DFT results

compound	symmetry	system	method	result
Rb<sub>2</sub>AuSbS<sub>4</sub>	Pbcm	Sb-121 Mossbauer data	r2SCAN+rVV10	Sb Mössbauer shift δ (w.r.t. InSb) 2.46 mm/s; quadrupolar coupling constant at the Sb nucleus 3.48 mm/s; V<sub>zz</sub> at the Sb nucleus -7.93 ×10²¹ V/m²; η<sub>Q</sub>(Sb) 0.44
sodium hexathiohypodiphosphate	C2/m	-	r2SCAN shifted to the HSE06 gap	direct absorption onset at α = 1 μm⁻¹ 4.45 eV; calculated excess of the optical onset over the energy gap 0.60 eV; direct absorption onset at α = 10 μm⁻¹ 4.72 eV; α<sub>direct</sub> at λ = 589 nm 0.00 per μm; ideal solar cell efficiency for a 0.5 μm thick absorber with direct absorption only 0.0 %